Simulation summary

With r²SCAN+rVV10//rev-vdW-DF2, we obtain for solid C7H16BN (SMILES [BH3-][N+]12CCC(CC1)CC2) (molecular P213 phase with a 4-formula-unit primitive cell) (remark: the same calculation in rev-vdW-DF2 missed its lab check on differences between like compounds; melting and decomposition are ignored) a log10 of the 25 °C saturation vapor pressure in Pa of -1.5, a log10 of the 75 °C saturation vapor pressure in Pa of 0.8, a log10 of the 125 °C saturation vapor pressure in Pa of 2.5, a log10 of the 175 °C saturation vapor pressure in Pa of 3.8 and a T$_{subl}$ at p$_{sat}$ = 1 Torr of 385 K. Calculations on As on Ge's site at the Lomer edge dislocation in Ge (germanium) in Fd$\bar{3}$m (Burgers vector 1/2⟨110⟩, line along ⟨110⟩, glide plane (001), core structure: 5/7 ring, one defect per 16.1 Å of line) with r²SCAN (remark: the crystal between the cell's cores is strongly sheared) yield a nearest-neighbour distance of As in the bulk, charge state +1 of 2.50 Å and a Löwdin partial charge of As in the bulk for the +1 charge state of 0.08 e. Calculations on thermal ALD of HfSi on Si-terminated HfSi(210) (axes b < c < a) from Hf(N(CH$_3$)$_2$)4, then SiCl$_4$, then H$_2$ (doses: 10 Pa for 2 s then 100 Pa for 10 s then 100 Pa for 10 s, with 5 s purges) with a mean-field microkinetic model on rev-vdW-DF2 (worse than guessing on published processes) (remark: this model missed its lab check; growth from the precursor alone may be false; the model has no sink for the precursor's carbon, so any that stays limits growth; whether it grows is reversed if a metal atom can join or leave the film with one halogen; saturation is unsure, as dense layers rebuild the surface; self-limited growth, off the film's composition) yield a net Hf atom uptake per ALD cycle at 400 °C of 3.8 atoms/nm² and a net Si atom uptake per ALD cycle at 400 °C of 2.1 atoms/nm². With r²SCAN, we obtain for an O atom (bonded to 1 In and 2 Ga; 3.37 Å from the defect) at interstitial H (charge +1; as a hydroxyl; nearest metals Zn at 2.3 Å, Zn at 2.6 Å, In at 2.7 Å, Ga at 2.7 Å and Zn at 2.7 Å) in a-InGaZnO$_4$ (cooling rate 270 K/ps) (remark: not checked against measurements; a learned potential made the glass; without the cell's charged background, about 0.2 eV higher per unit of positive charge; with the core hole its sign may differ) an initial-state O 1s binding energy relative to the average for oxygen in the defect-free film of -0.32 eV and an O 1s binding energy shift in the initial-state approximation, relative to the same atom without the defect of 0.06 eV. Calculations on the reaction Al(dmae)2* + F* + Hdmae(g) → Al(dmae)3* + HF(g) (dmae = 2-dimethylaminoethoxide) at the added Al atom (originally bonded to 5 F) on α-AlF3(01-12) with one added AlF3 unit (1.92 nm² cell) with HSE06-D3(BJ)//r²SCAN+rVV10 (remark: not checked against measurements) yield a reaction energy of the ligand's uptake of -0.24 eV. With RPBE//r²SCAN+rVV10, we obtain for the reaction Al(CH3)3(g) → Al(CH3)2* + CH3* (dissociative adsorption; Al(CH3)2 goes to the N atom and CH3 to the In atom) at two top atoms that face each other across a trough (bare In and bare N) on InN(10$\bar{1}$0) surface without adsorbates (periodic surface cell, 1.61 nm²) (remark: not checked against measurements) an E$_{ads}$ of the unreacted molecule (negative = bound) of -1.07 eV and a reaction energy from separated reactants to product of -1.19 eV. Calculations on lanthanum interstitial in amorphous CaMgSi$_2$O$_6$ (net charge +2, mean of per-cell minimum-energy sites) with r²SCAN (remark: a learned potential made the glass; charge or spin leaves the guest in some cells) yield a q$_{Bader}$(La) of 2.04 e and a total magnetization of 1 Bohr magnetons. With HSE06 (relaxed in HSE06), we obtain for a single F-for-O substitution in an amorphous oxide with cation composition In:Ga:Zn = 1:1:2 (mean across sites) (remark: a learned potential made the glass; not checked against measurements; a lower hop is often missed; one hop doesn't show how mobile it is; the sites that gave a value needn't be typical) a lowest single-jump migration energy of F (charge +1) of 1.62 eV. With rev-vdW-DF2, we obtain for Ir(hfac)(CO) on the Ir(100) surface (hfac: hexafluoroacetylacetonate) (remark: a bond is so stretched that an adsorbate may be little more than its pieces) a d$_{min}$(Ir_ads-Ir_surf) of 2.59 Å, a d(O_ads–Ir_surf), shortest of 2.01 Å, a d(C_ads–Ir_surf), shortest of 2.13 Å, an intra-adsorbate Ir–C bond length of 1.85 Å, a maximum C-O bond length within the adsorbate of 1.38 Å and a longest C–C bond in the adsorbed species of 1.54 Å. With r²SCAN, we obtain for an O atom (bonded to 2 In and 1 Zn; 3.19 Å from the defect) at an O vacancy holding one H (charge -1; as H on metal; the missing O was bonded to 1 In and 3 Zn; nearest metals Zn at 1.7 Å, Zn at 1.9 Å, In at 2.0 Å, Zn at 2.1 Å and Zn at 3.3 Å) in amorphous oxide with a metal composition of In:Ga:Zn = 3:1:2 (remark: such values missed their lab check; a learned potential made the glass; it may ionize in a larger cell; metals trap two of the electrons, and in HSE06 such forms are almost never as stable as charge +1) a ¹⁷O NMR quadrupolar coupling parameter C_Q of 5.48 MHz and an electric-field-gradient (EFG) asymmetry η of 0.34. With r²SCAN+rVV10//rev-vdW-DF2, we obtain for the reaction Ti(N(CH3)2)3Cp(NH)* → Ti(N(CH3)2)3(Cp)* + NH* on N/Ti-terminated TiN(100) (remark: this method puts whole depositions too far uphill) a Δ$_r$E for separately adsorbed species of 0.70 eV. With r²SCAN, we obtain for an In atom (neighbours O at 2.13, 2.13, 2.13, 2.17, 2.34 and 2.51 Å; nearest metal Ga at 3.17 Å; 4.41 Å from the defect) at an O vacancy holding one H (charge 0; as H on metal; the missing O was bonded to 3 Ga; nearest metals Ga at 1.6 Å, Ga at 1.9 Å, Ga at 2.3 Å, In at 3.3 Å and In at 3.7 Å) in indium gallium oxide (amorphous, 1 In per 2 Ga) (remark: not checked against measurements; a learned potential made the glass; it may ionize in a larger cell; this method's Ga and In couplings were 30 to 70% too small in two measured radicals; the isotropic part lacks core polarization; this form is never the stable one in HSE06) a Fermi contact term for ¹¹⁵In of 255 MHz, an A$_{min}$(¹¹⁵In) (hyperfine principal value of smallest magnitude) of 252 MHz, an intermediate-magnitude principal value of the ¹¹⁵In hyperfine tensor of 252 MHz and a largest-magnitude principal value of the ¹¹⁵In hyperfine tensor of 260 MHz. Calculations on an ordered monolayer of the sulfonic acid C8H18O3S (R-SO3H → RSO3* + ½ H2, R = octyl) on bare Ni(111) (3.85 molecules per nm², 1 per cell) with rev-vdW-DF2 (remark: not checked against measurements) yield a ΔE$_{rxn}$ per molecule (vs uncoated surface + gas, negative if favourable) of -1.59 eV, a reaction energy per unit area relative to the uncoated surface and gas-phase molecules (negative = favorable) of -6.1 eV/nm² and a work function of the unfunctionalized surface of 5.37 eV. Calculations on the product complex for the gas-phase protonolysis reaction Pt(CH$_3$O)F$_5$ + CH$_3$OH → Pt(CH$_3$O)$_2$F$_4$ + HF (triplet electronic state) with ωB97X-D3(BJ) (remark: a species has a lower, rearranged form) yield an entropy with respect to the infinitely separated reactants (298 K, 1 bar) of -150.4 J/(mol K). Calculations on the gas-phase abstraction Ta((CH3)3CN)(N(CH3)2)3 + CH3 → Ta((CH3)3CN)(CH3NCH2)(N(CH3)2)2 + CH4 with transition-state theory with Eckart tunneling on ωB97M-V//ωB97X-D3(BJ) (remark: not checked against measurements) yield a common logarithm of the high-pressure limiting rate coefficient in cm³ molecule⁻¹ s⁻¹ at 100 °C of -17.3, a common logarithm of the high-pressure limiting rate coefficient in cm³ molecule⁻¹ s⁻¹ at 200 °C of -16.5, a common logarithm of the high-pressure limiting rate coefficient in cm³ molecule⁻¹ s⁻¹ at 300 °C of -15.9 and a common logarithm of the high-pressure limiting rate coefficient in cm³ molecule⁻¹ s⁻¹ at 400 °C of -15.4. With PBE0-D3(BJ)/SMD//B3LYP-D4, we obtain for the oxidation of the Si–Si bond in the silicon cluster model Si(SiH$_3$)(OH)$_2$-SiH$_3$ by HO$_2$⁻ in aqueous solution (multi-step oxidation in 1 M etchant, no added explicit water molecules) (remark: this method missed its lab check; the change with temperature is unreliable; with so few waters the barrier may be far off) a log10 of the Eyring rate constant per bond (s⁻¹) at 80 °C and 1 M etchant of 7.7. Calculations on the C-C pair (CS–CS) in molybdenite (molybdenum disulfide) in P6$_3$/mmc (D$_{3h}$-symmetric center with q = -1, 2H host with measured lattice constants) with r²SCAN yield a length of the defect's C-C bond of 1.682 Å and a total spin moment m$_{spin}$ of 1 Bohr magnetons. Calculations on the Si-Y pair (SiLa–YLa) in hexagonal lanthanum oxide in P$\bar{3}$m1 (charge 0, spin 1/2, about Cs symmetry, nucleus: La with 7 O at 2.35 to 2.76 Å, 3.98 Å from the atom with the most spin, mean of 2 alike) with PBEsol on HSE06 geometries (remark: this charge is never the stable one) yield a spin density integrated over the atom's Voronoi cell of 0.009 electrons. Calculations on a Si dangling bond (backed by three Si) near the interface of Al2O3 on Si(001) (0.5 Å into the Si from interface 2, the lower (001) face of Si against Al2O3, total charge 0, reaction: among the atoms of Si-Cl + H2O, a step that breaks Si-Cl, Al-O and O-H and forms Si-O, Al-Cl and O-H) with HISS + transition-state theory with a kT/h prefactor (remark: one path at one site in one model; a more direct path may be much lower; more than one step, with one saddle converged; the products have a lower arrangement; not checked against measurements) yield a log10(k$_{reverse}$ [s⁻¹]) at 125 °C, incl. ZPE of -1.8 and a log10(k$_{reverse}$ [s⁻¹]) at 400 °C, incl. ZPE of 4.4. With r²SCAN+rVV10, we obtain for wurtzite ZnO with Cd on 8.33% of the cation sites ((0001) film at +2% biaxial strain, one quasi-random Zn44Cd4O48 cell, uniform polarization reversal through the layered hexagonal structure) (remark: this method missed its lab check; real films switch at far lower fields) a homogeneous-switching coercive field from the path's steepest slope, forward of 18.5 MV/cm and an intrinsic coercive field for backward switching, from the steepest slope of the energy path of 18.6 MV/cm. Calculations on the H$_2$(a) → 2 H(a) step on a NiAl(100) slab with Al termination with optB88-vdW//rev-vdW-DF2 (remark: not checked against measurements) yield a Δ$_r$E for separately adsorbed species of -1.07 eV. Calculations on a Ga dopant on a Ti site (GaTi) in Ti$_5$Si$_3$ (pentatitanium trisilicide) in P6$_3$/mcm (most stable of the symmetry-inequivalent sites) with RPBE on r²SCAN geometries (remark: not checked against measurements) yield a Ga impurity formation energy, referenced to bulk Ga and bulk Ti of 1.71 eV. Calculations on Au diffusion by exchange with a vacancy in MoC (molybdenum monocarbide) in P$\bar{6}$m2 (C-site substitutional–vacancy pair, vacancy also on the C site) with optB86b-vdW on r²SCAN geometries (remark: not checked against measurements; an upper bound; activation energies built on it missed their lab check) yield an activation energy for migration within the (001) plane of 3.03 eV, an upper bound on the migration barrier for three-dimensional diffusion of 4.27 eV and a highest transition-state energy among the impurity hops, referenced to the ground-state impurity–vacancy complex of 1.90 eV. With r²SCAN, we obtain for an added helium atom in amorphous Ta$_2$N (in one cell, at the most stable site, with nearby atoms Ta 2.20, N 2.23, N 2.40, N 2.49, Ta 2.78 Å away, without zero-point energy) (remark: not checked against measurements; a learned potential made the glass) a solution energy at the most stable site per atom, from He gas of 1.24 eV. With r²SCAN, we obtain for a Ga atom (bonded to 4 O; 3.15 Å from the defect) at interstitial H (charge -1; as H on metal; nearest metals Zn at 1.6 Å, Ga at 1.9 Å, Ga at 3.0 Å, Ga at 3.1 Å and Ga at 3.2 Å) in amorphous oxide with a metal composition of In:Ga:Zn = 1:2:1 (remark: not checked against measurements; a learned potential made the glass; usually not the lowest form at this charge; without the cell's charged background, about 0.2 eV higher per unit of positive charge; with the core hole its sign may differ) an initial-state Ga 1s binding energy relative to the average for gallium in the defect-free film of 0.27 eV and a Ga 1s binding energy shift in the initial-state approximation, relative to the same atom without the defect of 0.05 eV. With r²SCAN + harmonic transition-state theory, we obtain for interstitial O (O$_{i}$) diffusion in Re (rhenium) in P6$_3$/mmc (direction of maximum diffusivity [001], in O$_2$ at 1 bar, extrapolated from infinite dilution, compound phases not considered) (remark: this method missed its lab check on diffusivities; reaching this path from the most stable site may cost more) a log₁₀ of the permeability Φ (atoms m⁻¹ s⁻¹) at 100 °C of 0.1, a log₁₀ of the permeability Φ (atoms m⁻¹ s⁻¹) at 400 °C of 7.9 and a log₁₀ of the permeability Φ (atoms m⁻¹ s⁻¹) at 800 °C of 11.6. With PBEsol on rescaled r²SCAN geometries, we obtain for Ru$_2$Al$_3$ in I4/mmm (remark: not checked against measurements) a bulk ballistic G/A along [010] (T = 300 K) of 0.493 ×10¹⁵ S/m². Calculations on an In atom (neighbours O at 2.09, 2.09, 2.15, 2.20 and 2.24 Å; nearest metal In at 3.26 Å; 4.94 Å from the defect) at an O vacancy holding one H (charge 0; as H on metal; the missing O was bonded to 1 In and 2 Ga; nearest metals Ga at 1.8 Å, Ga at 2.0 Å, In at 2.4 Å, Zn at 3.3 Å and In at 3.6 Å) in amorphous oxide with a metal composition of In:Ga:Zn = 1:3:2 with HSE06 on r²SCAN geometries (remark: not checked against measurements; a learned potential made the glass; this method's Ga and In couplings were 30 to 70% too small in two measured radicals; the isotropic part lacks core polarization; this form is never the stable one in HSE06) yield a Fermi contact term for ¹¹⁵In of 111 MHz, an A$_{min}$(¹¹⁵In) (hyperfine principal value of smallest magnitude) of 109 MHz, an intermediate-magnitude principal value of the ¹¹⁵In hyperfine tensor of 109 MHz and a largest-magnitude principal value of the ¹¹⁵In hyperfine tensor of 114 MHz. Calculations on an O dangling bond (backed by three Hf) with added H near the interface of amorphous HfO2 on monolayer WS2 (1.5 Å into the a-HfO$_2$ from interface 2) with r²SCAN+rVV10 (remark: one site in one model; shallow levels aren't counted; a lower structure may be missing) yield a thermodynamically stable charge state over the entire 1L-WS$_2$ band gap of 0.00 e. With harmonic transition-state theory on optB88-vdW//rev-vdW-DF2, we obtain for AlCl3(ad) → AlCl2(ad) + Cl(ad) on Al/Co-terminated CoAl(110) precovered with PF3 at 3.3 × 10¹⁴ cm⁻² (0.91 nm² cell) (remark: the same calculation in rev-vdW-DF2 missed its lab check on clean surfaces' barriers; may be too fast, as any rise to the separated fragments isn't counted; further bonds break past the saddle) a log10(k$_f$/s⁻¹) at 200 °C of 8.9, a log10(k$_f$/s⁻¹) at 300 °C of 9.6, a log10(k$_f$/s⁻¹) at 400 °C of 10.1 and a log10 of the reactive sticking coefficient at 300 °C, neglecting site blocking by the layer of 0.0. With rev-vdW-DF2//r²SCAN+rVV10, we obtain for the reaction O(surface) + 1/2 S2(g) → S(surface) + 1/2 O2(g) on initially bare rutile GeO2(110), after replacing 2.8 O per nm² by S (1.07 nm^2 surface supercell) (remark: not checked against measurements; sensitive to the slab's thickness) a ΔE$_r$ averaged over coverage from 0 to this value of 1.74 eV. Calculations on wurtzite Al$_{0.75}$Sc$_{0.25}$N co-doped with Zn (4.17% of cation sites) and Hf (4.17% of cation sites) (stress-free, one Al$_{32}$Sc$_{12}$Hf$_2$Zn$_2$N$_{48}$ SQS, homogeneous ferroelectric reversal along the path through the layered-hexagonal nonpolar reference) with r²SCAN (remark: not checked against measurements) yield a ferroelectric switching energy barrier of 108.3 meV per formula unit, an energy difference between the reversed and initial states at fixed dopant positions of 10.5 meV per formula unit and a P$_{sp}$ (half the switching charge along c) of 113.6 μC/cm2.